Computed values

PBEsol run on NaCl-type hafnium carbide, -0.5% biaxial strain in the (110) plane finished: mean atomic volume = 12 Å³/atom